First-principles data

| compound | symmetry | case | functional | remark | result |
|---|---|---|---|---|---|
| InGaZnO4 | P2/m | Os on Ga's site, Ga and Zn ordered in rows, charge 0, spin 3/2, about Cs symmetry, nucleus: Os with 5 O at 1.95 to 2.22 Å, part of the defect and with the most spin | HSE06 | transition-metal guests' couplings missed their lab check; the orbital term is left out, and may be large; the isotropic part lacks core polarization; in a test radical the isotropic part was over 25% off the all-electron value | axial ¹⁸⁹Os hyperfine coupling b (A∥ = a + 2b) -31.8 MHz |
| a-InGaZnO (In:Ga:Zn = 3:2:1) | - | In atom (bonded to 5 O; 3.73 Å from the defect) at an O vacancy holding one H (charge -1; as H on metal; the missing O was bonded to 2 In, 1 Ga and 1 Zn; nearest metals Zn at 1.8 Å, Ga at 2.0 Å, In at 2.2 Å, In at 2.6 Å and In at 3.3 Å) | r2SCAN | not checked against measurements; a learned potential made the glass; it may ionize in a larger cell; metals trap two of the electrons, and in HSE06 such forms are almost never as stable as charge +1; includes a lasting rearrangement of the glass; without the cell's charged background, about 0.2 eV higher per unit of positive charge; with the core hole its sign may differ | initial-state In 1s binding-energy shift (relative to its element's mean in the defect-free film) 0.11 eV; initial-state In 1s binding-energy shift (relative to the same atom without the defect) 0.09 eV |
| HBr adsorbed on fluorinated MgO(111), with 13.1 bridging F per nm² | - | coverage 1.09 per nm², intact | r²SCAN+rVV10 | - | net Bader charge on the adsorbate 0.01 e; vacuum level shift on adsorption 0.31 eV |
| single Co atom adsorbed on a pseudomorphic Cu bilayer on Ru(0001) | - | - | r²SCAN+rVV10 | the added element's arrangement is assumed | distance to the nearest Cu atom (at the easiest hop's saddle) 2.32 Å; height above the clean surface's outermost atom (at the easiest hop's saddle) 1.63 Å; Bader charge (at the easiest hop's saddle) 0.13 e; magnitude of its Hirshfeld spin moment (at the easiest hop's saddle) 2.15 μB |
| alpha-Al2O3 | R-3c | substitutional yttrium impurity at the aluminum site complexed with a substitutional zirconium impurity at the aluminum site, charge 0, spin 1/2, about C3 symmetry, nucleus: O with 4 Al at 1.86 to 1.99 Å, 3.39 Å from the atom with the most spin, mean of 3 alike | DD-PBE0 on HSE06 geometries | - | isotropic ¹⁷O hyperfine coupling a -2.33 MHz; axial ¹⁷O hyperfine coupling b (A∥ = a + 2b) -0.54 MHz; quadrupole coupling eQVzz/h of ¹⁷O 2.22 MHz; net spin on the atom (in its Voronoi cell) 0.008 electrons |
| the reaction CHCCHCHCHO* → CHCCHCHCO* + H* on Pt(111) | - | - | harmonic transition-state theory on optB88-vdW//rev-vdW-DF2 | the same calculation in rev-vdW-DF2 missed its lab check on barriers | log10 of the forward rate constant in s⁻¹ (200 °C) 9.2; log10 of the forward rate constant in s⁻¹ (300 °C) 9.9; log10 of the forward rate constant in s⁻¹ (400 °C) 10.5; log10 of the backward rate constant in s⁻¹ (300 °C, per site at unit coverages) 3.3; log10 of the reaction probability per collision from the gas (300 °C) 0.0 |
| InP (F-43m) with a substitutional arsenic concentration of 1.2×10²¹ cm⁻³ (6.25% of the phosphorus sublattice) | - | regular array of uncharged dopant atoms, r2SCAN+rVV10-optimized cell of the undoped host, spin-orbit effects omitted | HSE06 on r²SCAN geometries | not checked against measurements | shift of the valence band edge on doping (aligned at the host's cores) 0.034 eV; spectral weight kept by the valence band edge 99 %; share of the valence band edge on As 5.9 %; shift of the conduction band edge on doping (aligned at the host's cores) 0.001 eV; spectral weight kept by the conduction band edge 100 %; share of the conduction band edge on As 2.8 % |
| breakdown of CF2C(O)O already adsorbed on rhodium (100) into CF2* and CO2* | - | - | rev-vdW-DF2 | - | C-C distance in the transition state (breaking bond) 2.00 Å; magnitude of the transition state's imaginary frequency (rigid slab) 461 cm-1; net Bader charge on the adsorbate in the transition state -0.82 e; zero-point correction to the forward barrier -0.07 eV |
| monoclinic HfO2 | P21/c | substitutional calcium impurity at the hafnium site complexed with a substitutional nitrogen impurity at the oxygen site, most favourable atomic arrangement for each defect charge | DD-r²SCAN | the supercell may bias an open shell's anisotropy; not checked against measurements | lowest principal value of the elastic dipole (positive if it expands the crystal) (charge +1, Fermi level at the valence band top) 9.5 eV; middle principal value of the elastic dipole (positive if it expands the crystal) (charge +1, Fermi level at the valence band top) 14.9 eV; highest principal value of the elastic dipole (positive if it expands the crystal) (charge +1, Fermi level at the valence band top) 18.6 eV |
| α-quartz SiO2(10-10) at a vicinal silanol density of 7.6 nm⁻² | - | reaction O-H* + WF6 → O-WF5* + HF (first ligand exchange), surface cell area 1.31 nm² | r²SCAN+rVV10 | not checked against measurements | adsorption energy before reaction (negative if bound) -0.38 eV; reaction energy (from the separated reactants to the separated products) 0.19 eV; reaction energy (from the separated reactants to the adsorbed products, before desorption) 0.09 eV; desorption energy of the gaseous product 0.10 eV |
| cyclo[C(CH3)CH(SiI2)CHCHCH] on the Sc/Si-terminated ScSi(010) surface (c < a < b setting) | - | - | rev-vdW-DF2 | this method missed its lab check; some starts fell apart, so it may be short-lived | formation energy (against CH4(g), SiH4(g), HI(g) and H2(g)) 1.96 eV |
| CO adsorbed on Co/Si-terminated CoSi(100) precovered with 3.4 CO per nm² | - | 1.17 nm² surface supercell | r²SCAN+rVV10//rev-vdW-DF2 | the same calculation in rev-vdW-DF2 missed its lab check on clean surfaces; the slab's lower magnetic state isn't used | adsorption energy (negative if bound) -2.28 eV; change in adsorption energy from the clean surface (positive if weaker) -0.02 eV |